Relaxed structures from a DFT study of Ni on Ga's site at the P core of the 90° Shockley partial in GaP (F-43m)

They can include metastable forms and reference structures, such as a clean host or a free molecule. Learned potentials proposed many of the starting structures, and made any amorphous part.

The defect in the dipole's cell (Ga287NiP288, charge -2, net moment 1 μB), relaxed in r2SCAN:
576
Lattice="18.8726 -18.9398 0.0166 21.1277 18.9398 -0.0294 0 0 15.4207" pbc="T T T"
Ga 21.836 -15.378 0.012
P 15.058 -13.026 0.009
P 21.745 -13.014 0.008
Ga 17.288 -12.231 0.01
P 10.557 -9.861 0.02
P 17.272 -9.861 0.008
Ga 19.503 -9.073 0.006
P 19.548 -6.707 0.005
P 26.171 -6.706 0
Ga 8.265 -5.874 0.016
Ga 21.778 -5.912 0.001
Ga 28.39 -5.93 0.017
P 34.83 -3.652 -0.004
P 28.477 -3.568 0.009
P 8.175 -3.513 0.013
P 21.909 -3.548 -0.001
Ga 3.651 -2.752 0.014
Ga 17.502 -2.756 0
P 17.84 -0.407 0
Ga 1.042 0.396 0.016
Ga 7.59 0.393 0.048
P 34.051 2.684 -0.008
P 20.339 2.758 -0.004
P 13.813 2.887 -0.008
Ga 29.434 3.47 0.038
Ga 36.262 3.541 -0.015
Ga 16.006 3.608 0
Ga 22.583 3.559 -0.008
P 22.686 5.921 -0.002
P 29.421 5.874 0.035
P 16.074 5.95 0.006
Ga 18.281 6.721 -0.002
Ga 24.93 6.701 0.001
Ga 31.667 6.677 -0.007
P 11.667 9.054 -0.011
P 18.297 9.072 0.003
P 24.957 9.071 -0.001
Ga 13.875 9.824 0.026
Ga 20.506 9.868 -0.005
Ga 27.194 9.868 0.01
P 20.463 12.227 -0.009
P 27.164 12.239 -0.006
Ga 16.045 12.951 -0.003
Ga 22.677 13.021 -0.012
P 22.565 15.381 -0.021
Ga 18.114 16.151 -0.02
P 3.293 -0.398 0.069
P 13.847 12.165 0.067
Ga 30.696 -2.78 0.207
Ga 13.39 0.588 0.232
P 31.301 -0.482 0.605
Ga 11.165 0.585 1.292
P 33.322 -0.6 1.656
P 11.774 -3.426 1.788
P 10.552 2.831 1.824
P 16.308 -16.176 1.93
Ga 18.522 -15.377 1.938
P 18.42 -13.015 1.935
P 25.039 -12.979 1.913
Ga 13.899 -12.263 1.937
Ga 20.637 -12.226 1.933
P 13.906 -9.87 1.933
P 20.611 -9.864 1.931
P 27.219 -9.855 1.914
Ga 16.15 -9.073 1.937
Ga 22.826 -9.066 1.93
Ga 29.44 -9.127 1.927
P 29.434 -6.795 1.932
P 16.197 -6.697 1.94
P 22.863 -6.709 1.928
P 9.451 -6.629 1.939
Ga 18.445 -5.914 1.934
Ga 25.081 -5.928 1.923
Ga 11.711 -5.815 1.873
P 25.182 -3.569 1.917
P 4.823 -3.526 1.949
P 18.578 -3.549 1.938
Ga 33.75 -2.903 1.936
Ga 27.402 -2.805 1.922
Ga 14.127 -2.697 1.903
Ga 20.83 -2.748 1.922
P 27.736 -0.453 1.862
P 21.156 -0.395 1.906
Ga 23.428 0.403 1.85
Ga 37.736 0.401 1.888
P 4.067 2.765 1.921
P 17.044 2.759 1.927
P 23.701 2.759 1.911
Ga 32.815 3.408 1.917
Ga 25.987 3.516 1.911
Ga 6.237 3.613 1.889
Ga 19.26 3.554 1.926
Ga 12.715 3.672 1.897
P 32.786 5.828 1.915
P 19.363 5.915 1.927
P 26.056 5.896 1.925
P 12.763 5.999 1.924
Ga 8.366 6.746 1.873
Ga 14.979 6.72 1.933
Ga 21.584 6.714 1.926
P 14.983 9.061 1.949
P 21.615 9.078 1.925
P 28.333 9.073 1.941
Ga 17.188 9.845 1.933
Ga 23.841 9.873 1.925
P 17.148 12.194 1.932
P 23.811 12.24 1.92
Ga 19.342 13.003 1.921
Ga 26.039 13.049 1.924
P 19.232 15.36 1.908
Ga 21.42 16.169 1.905
P 21.098 18.529 1.906
Ga 9.44 -9.029 1.95
Ga 31.626 -6.023 2.033
Ga 7.056 -2.681 1.98
P 14.64 -0.382 1.977
Ga 4.443 0.408 1.979
Ga 16.839 0.395 1.951
P 30.481 2.651 2.046
Ga 28.314 6.678 1.962
P 6.731 -0.326 2.099
P 31.581 -3.691 2.156
Ga 29.94 0.316 2.323
P 11.317 -0.347 3.521
Ga 26.626 0.382 3.736
Ga 34.283 0.368 3.688
Ga 26.117 -9.106 3.846
P 12.815 -6.633 3.834
P 28.334 -3.758 3.848
P 21.903 -3.554 3.849
Ga 24.133 -2.763 3.841
Ga 10.757 -2.641 3.768
P 24.408 -0.406 3.818
P 36.595 -0.415 3.768
Ga 1.063 0.402 3.841
P 34.039 2.727 3.832
P 13.743 2.766 3.813
P 7.279 2.891 3.838
Ga 15.952 3.545 3.849
Ga 36.281 3.54 3.823
Ga 22.596 3.554 3.842
Ga 9.477 3.66 3.768
P 22.698 5.923 3.848
P 9.465 5.999 3.794
Ga 11.671 6.75 3.848
Ga 24.942 6.712 3.848
P 24.977 9.09 3.849
P 20.456 12.215 3.847
P 27.219 12.296 3.848
Ga 22.668 13.012 3.844
P 22.551 15.371 3.834
Ga 18.118 16.171 3.827
P 19.641 -16.175 3.864
Ga 21.846 -15.378 3.868
P 15.061 -13.03 3.861
P 21.741 -13.02 3.861
Ga 17.292 -12.235 3.861
Ga 23.945 -12.227 3.855
P 10.558 -9.868 3.873
P 17.275 -9.867 3.86
P 23.908 -9.874 3.855
Ga 19.505 -9.077 3.858
Ga 12.791 -9.029 3.853
P 26.121 -6.767 3.853
P 19.551 -6.713 3.857
Ga 28.342 -6.075 3.859
Ga 15.082 -5.874 3.865
Ga 21.777 -5.915 3.853
Ga 8.338 -5.769 3.873
P 34.839 -3.624 3.877
P 15.183 -3.503 3.873
P 8.358 -3.355 3.875
Ga 3.63 -2.762 3.865
Ga 17.477 -2.74 3.863
P 3.294 -0.403 3.863
P 17.834 -0.392 3.913
Ga 13.529 0.387 3.886
Ga 20.093 0.401 3.863
P 27.08 2.717 3.868
P 20.352 2.759 3.85
P 16.045 5.906 3.858
P 29.425 5.856 3.916
Ga 18.259 6.692 3.853
Ga 31.677 6.668 3.85
P 18.285 9.049 3.855
P 11.664 9.084 3.855
Ga 13.884 9.814 3.882
Ga 20.495 9.854 3.852
Ga 27.219 9.906 3.859
P 13.864 12.148 3.919
Ga 16.047 12.964 3.865
Ga 29.417 3.456 3.967
Ga 30.454 -2.906 4.094
Ga 7.726 0.583 4.098
P 29.879 -0.607 4.639
Ga 9.946 0.579 5.162
P 27.806 -0.6 5.521
P 33.425 -0.464 5.689
Ga 37.721 0.396 5.702
P 10.52 2.826 5.679
Ga 12.723 3.578 5.748
Ga 8.37 6.737 5.738
P 21.115 18.54 5.737
P 16.292 -16.18 5.787
Ga 18.516 -15.385 5.792
P 18.413 -13.021 5.793
P 25.037 -12.979 5.795
Ga 13.939 -12.223 5.79
Ga 20.633 -12.233 5.791
P 20.604 -9.87 5.789
P 27.22 -9.859 5.775
P 13.923 -9.845 5.779
Ga 16.164 -9.063 5.786
Ga 22.819 -9.076 5.782
Ga 29.436 -9.112 5.801
Ga 9.441 -9.033 5.801
P 29.431 -6.777 5.809
P 16.209 -6.696 5.781
P 22.848 -6.721 5.784
P 9.45 -6.634 5.798
Ga 25.066 -5.957 5.782
Ga 18.454 -5.915 5.784
Ga 11.707 -5.818 5.78
P 4.8 -3.551 5.786
P 18.587 -3.554 5.779
P 25.14 -3.606 5.781
P 11.762 -3.425 5.778
Ga 27.353 -2.907 5.762
Ga 20.836 -2.753 5.779
Ga 33.73 -2.828 5.788
Ga 7.018 -2.695 5.784
Ga 14.086 -2.677 5.823
P 21.163 -0.401 5.784
Ga 4.287 0.399 5.822
Ga 16.687 0.402 5.833
Ga 23.398 0.414 5.764
P 4.06 2.768 5.784
P 17.024 2.756 5.782
P 23.687 2.768 5.778
Ga 19.253 3.543 5.774
Ga 25.958 3.546 5.772
Ga 32.917 3.528 5.802
Ga 6.239 3.613 5.787
P 12.751 5.934 5.762
P 19.358 5.908 5.779
P 26.047 5.916 5.784
P 32.837 5.903 5.781
Ga 14.962 6.697 5.788
Ga 21.582 6.704 5.775
Ga 28.303 6.696 5.818
P 14.977 9.045 5.807
P 21.612 9.069 5.777
P 28.329 9.083 5.793
Ga 17.185 9.829 5.783
Ga 23.839 9.861 5.776
P 17.154 12.178 5.782
P 23.803 12.226 5.77
Ga 19.343 13.007 5.773
Ga 26.029 13.03 5.769
P 19.232 15.369 5.759
Ga 21.424 16.177 5.761
Ga 31.638 -6.035 5.864
P 31.602 -3.698 5.948
P 6.478 -0.38 5.856
P 14.39 -0.325 5.942
P 30.681 2.696 5.926
Ga 31.28 0.392 6.236
P 9.794 -0.371 7.371
Ga 10.402 -2.665 7.616
P 24.549 -0.405 7.634
Ga 26.864 0.383 7.591
Ga 34.523 0.364 7.582
Ga 9.492 3.63 7.624
P 19.632 -16.176 7.723
Ga 21.837 -15.379 7.724
P 15.065 -13.018 7.724
P 21.744 -13.015 7.719
Ga 17.295 -12.227 7.723
Ga 23.941 -12.188 7.711
P 10.558 -9.861 7.733
P 17.274 -9.858 7.719
P 23.92 -9.838 7.711
Ga 12.799 -9.054 7.712
Ga 19.504 -9.072 7.717
Ga 26.138 -9.067 7.702
P 12.842 -6.673 7.689
P 19.547 -6.707 7.717
P 26.162 -6.715 7.712
Ga 28.381 -5.953 7.732
Ga 8.265 -5.875 7.727
Ga 15.102 -5.901 7.712
Ga 21.777 -5.913 7.714
P 28.443 -3.591 7.728
P 34.831 -3.648 7.702
P 8.176 -3.513 7.723
P 15.231 -3.54 7.706
P 21.904 -3.549 7.711
Ga 3.653 -2.751 7.725
Ga 17.503 -2.756 7.711
Ga 24.138 -2.751 7.706
P 17.84 -0.407 7.711
P 36.735 -0.424 7.664
Ga 1.043 0.398 7.729
Ga 20.074 0.402 7.695
P 27.115 2.734 7.677
P 34.07 2.709 7.72
P 7.331 2.778 7.694
P 20.339 2.758 7.705
P 13.813 2.887 7.702
Ga 16.005 3.608 7.71
Ga 22.582 3.559 7.703
Ga 36.292 3.554 7.703
P 22.686 5.921 7.707
P 29.429 5.864 7.743
P 9.461 5.971 7.66
P 16.073 5.95 7.716
Ga 11.672 6.716 7.688
Ga 18.281 6.719 7.708
Ga 24.928 6.703 7.713
Ga 31.677 6.679 7.716
P 11.667 9.053 7.7
P 18.297 9.07 7.712
P 24.957 9.072 7.709
Ga 13.877 9.818 7.737
Ga 20.506 9.867 7.705
Ga 27.194 9.867 7.72
P 20.464 12.227 7.701
P 27.164 12.238 7.704
Ga 16.047 12.947 7.704
Ga 22.678 13.021 7.699
P 22.566 15.381 7.689
Ga 18.119 16.149 7.691
P 3.294 -0.398 7.779
Ga 7.59 0.394 7.759
Ga 29.428 3.468 7.81
P 13.849 12.162 7.78
Ga 30.668 -2.885 7.941
Ga 13.391 0.587 7.943
P 31.255 -0.594 8.469
Ga 11.165 0.585 9.002
P 33.32 -0.602 9.363
P 11.774 -3.427 9.499
P 10.552 2.831 9.534
P 18.419 -13.016 9.649
P 25.039 -12.979 9.624
Ga 20.637 -12.227 9.646
P 13.906 -9.871 9.646
P 20.611 -9.865 9.643
P 27.219 -9.857 9.626
Ga 16.15 -9.073 9.649
Ga 22.826 -9.067 9.642
Ga 29.44 -9.13 9.64
P 29.434 -6.799 9.648
P 22.861 -6.71 9.64
P 9.451 -6.63 9.65
Ga 18.445 -5.915 9.646
Ga 25.08 -5.93 9.638
Ga 11.711 -5.815 9.585
P 25.179 -3.571 9.633
P 18.577 -3.549 9.649
Ga 33.746 -2.923 9.645
Ga 14.127 -2.697 9.614
Ga 20.828 -2.748 9.637
P 27.724 -0.458 9.578
P 21.152 -0.395 9.619
Ga 23.422 0.404 9.572
Ga 37.736 0.402 9.617
P 4.067 2.765 9.633
P 17.044 2.76 9.637
P 23.7 2.759 9.619
Ga 25.986 3.519 9.634
Ga 6.237 3.613 9.6
Ga 19.26 3.554 9.637
Ga 12.715 3.672 9.608
P 32.787 5.827 9.637
P 19.362 5.915 9.637
P 26.055 5.898 9.633
P 12.763 5.998 9.635
Ga 8.366 6.745 9.584
Ga 14.979 6.719 9.644
Ga 21.584 6.714 9.636
P 21.614 9.078 9.635
P 28.333 9.069 9.647
Ga 17.188 9.843 9.641
Ga 23.841 9.873 9.635
P 17.149 12.192 9.64
P 23.811 12.24 9.63
Ga 19.343 13.002 9.63
Ga 26.039 13.048 9.634
P 19.233 15.359 9.618
Ga 21.421 16.169 9.615
P 21.098 18.529 9.617
P 16.308 -16.176 9.654
Ga 18.523 -15.377 9.654
Ga 13.9 -12.263 9.655
Ga 9.44 -9.03 9.665
P 16.196 -6.698 9.652
P 4.823 -3.526 9.659
Ga 27.397 -2.809 9.656
Ga 7.056 -2.681 9.69
P 14.641 -0.382 9.687
Ga 4.444 0.408 9.69
Ga 16.839 0.395 9.662
Ga 32.817 3.409 9.66
Ga 28.315 6.673 9.679
P 14.984 9.06 9.66
Ga 31.63 -6.04 9.754
P 6.732 -0.326 9.809
P 30.479 2.657 9.787
P 31.583 -3.71 9.894
Ga 29.882 0.346 10.154
P 11.317 -0.347 11.232
P 12.814 -6.634 11.545
Ga 10.757 -2.641 11.479
P 24.413 -0.405 11.532
P 36.582 -0.423 11.48
Ga 34.246 0.335 11.5
Ga 26.634 0.383 11.469
P 13.743 2.766 11.524
P 7.279 2.89 11.548
Ga 36.258 3.527 11.546
Ga 9.477 3.659 11.479
P 9.465 5.998 11.505
P 22.55 15.371 11.545
Ga 18.117 16.168 11.537
P 19.642 -16.176 11.577
Ga 21.846 -15.378 11.579
P 15.053 -13.04 11.577
P 21.742 -13.019 11.573
Ga 17.284 -12.24 11.575
Ga 23.946 -12.225 11.566
P 10.557 -9.871 11.585
P 17.272 -9.871 11.572
P 23.911 -9.872 11.566
Ga 19.503 -9.079 11.57
Ga 26.12 -9.1 11.558
Ga 12.788 -9.032 11.567
P 26.129 -6.76 11.565
P 19.55 -6.715 11.568
Ga 28.349 -6.057 11.574
Ga 15.081 -5.875 11.577
Ga 21.777 -5.915 11.566
Ga 8.338 -5.769 11.583
P 28.365 -3.74 11.564
P 21.904 -3.554 11.562
P 34.841 -3.632 11.585
P 15.182 -3.504 11.585
P 8.358 -3.354 11.585
Ga 3.63 -2.762 11.576
Ga 24.134 -2.761 11.559
Ga 17.476 -2.74 11.575
P 3.295 -0.404 11.573
P 17.834 -0.392 11.624
Ga 1.064 0.401 11.553
Ga 13.529 0.387 11.597
Ga 20.092 0.401 11.577
P 27.08 2.721 11.576
P 34.02 2.701 11.567
P 20.351 2.759 11.56
Ga 15.952 3.545 11.559
Ga 22.596 3.554 11.553
P 16.045 5.906 11.569
P 22.698 5.923 11.558
P 29.418 5.856 11.625
Ga 11.671 6.749 11.56
Ga 18.259 6.693 11.564
Ga 24.943 6.711 11.561
Ga 31.669 6.663 11.577
P 11.664 9.082 11.567
P 18.285 9.05 11.566
P 24.977 9.09 11.559
Ga 13.884 9.812 11.596
Ga 20.495 9.854 11.562
Ga 27.219 9.905 11.568
P 13.866 12.143 11.639
P 20.455 12.214 11.558
P 27.219 12.295 11.556
Ga 16.047 12.963 11.573
Ga 22.667 13.011 11.554
Ga 30.468 -2.82 11.826
Ga 7.726 0.583 11.809
Ga 29.43 3.454 11.756
P 30.036 -0.509 12.419
Ga 9.946 0.579 12.872
P 27.875 -0.578 13.212
P 33.293 -0.504 13.424
Ga 37.715 0.387 13.415
P 10.52 2.825 13.39
Ga 8.37 6.738 13.448
P 21.113 18.539 13.445
P 16.287 -16.187 13.498
Ga 18.508 -15.388 13.502
P 18.412 -13.023 13.503
P 25.037 -12.978 13.506
Ga 13.911 -12.245 13.502
Ga 20.631 -12.233 13.501
P 13.915 -9.859 13.49
P 20.606 -9.87 13.499
P 27.221 -9.858 13.486
Ga 16.156 -9.071 13.497
Ga 22.821 -9.073 13.492
Ga 29.435 -9.107 13.512
Ga 9.44 -9.031 13.511
P 29.433 -6.775 13.52
P 16.206 -6.702 13.491
P 22.855 -6.716 13.494
P 9.449 -6.632 13.508
Ga 18.451 -5.917 13.494
Ga 25.074 -5.945 13.493
Ga 11.707 -5.817 13.491
P 4.799 -3.552 13.496
P 18.586 -3.556 13.49
P 25.162 -3.594 13.491
P 11.761 -3.425 13.489
Ga 27.378 -2.872 13.47
Ga 20.836 -2.754 13.49
Ga 33.746 -2.804 13.497
Ga 7.018 -2.696 13.494
Ga 14.085 -2.677 13.533
P 21.166 -0.402 13.496
Ga 4.287 0.399 13.532
Ga 16.687 0.403 13.544
Ga 23.403 0.412 13.479
P 4.061 2.768 13.494
P 17.024 2.757 13.492
P 23.684 2.767 13.488
Ga 32.806 3.445 13.521
Ga 19.254 3.544 13.485
Ga 25.957 3.542 13.483
Ga 6.239 3.613 13.498
Ga 12.723 3.578 13.458
P 12.751 5.933 13.473
P 19.358 5.909 13.49
P 26.047 5.916 13.494
P 32.814 5.857 13.494
Ga 14.962 6.697 13.499
Ga 21.583 6.704 13.486
Ga 28.304 6.702 13.529
P 14.977 9.044 13.52
P 21.612 9.069 13.488
P 28.327 9.088 13.502
Ga 17.185 9.831 13.494
Ga 23.839 9.861 13.486
P 17.152 12.179 13.493
P 23.802 12.226 13.48
Ga 19.341 13.007 13.483
Ga 26.028 13.029 13.479
P 19.23 15.366 13.47
Ga 21.421 16.176 13.471
Ga 31.633 -6.013 13.576
P 6.478 -0.38 13.566
P 30.602 2.548 13.643
P 31.613 -3.688 13.657
P 14.39 -0.325 13.652
Ni 31.304 0.401 13.944
P 9.794 -0.371 15.082
Ga 10.402 -2.664 15.327
P 24.571 -0.402 15.342
Ga 34.485 0.326 15.252
Ga 26.907 0.382 15.263
Ga 9.492 3.63 15.334
P 19.633 -16.177 15.431
Ga 23.942 -12.186 15.421
P 23.924 -9.835 15.421
Ga 12.797 -9.055 15.419
Ga 26.141 -9.06 15.412
P 12.842 -6.673 15.398
Ga 15.101 -5.902 15.421
P 15.231 -3.54 15.416
Ga 24.144 -2.745 15.409
P 36.724 -0.428 15.368
Ga 20.075 0.402 15.405
P 27.112 2.737 15.387
P 7.331 2.778 15.404
P 9.461 5.971 15.37
Ga 11.672 6.717 15.398
